Simulation summary

With DFT-PBEsol, we obtain for ScAu₂Sb (P4/mmm) a ρ_calc of 12.12 g/cm³, a lattice parameter a of 4.149 angstrom, a c-axis lattice parameter of 4.463 angstrom and a mean distance between the gold site and the 12 closest atoms of 3.009 angstrom. With HSE06+D3(BJ), we obtain for SiAs (R-3m) a volume per atom of 21.4 Å³/atom. With DFT-PBEsol, we obtain for 2H-ScCuO₂ (at 2.5 GPa) (remark: without LO-TO splitting) a highest Γ-point phonon frequency of 755 cm^-1. Calculations on ScPtCu (Cmcm) with LDA (VWN) yield a density of states within about 0.2 eV of the Fermi energy of 0.608 states/eV per atom.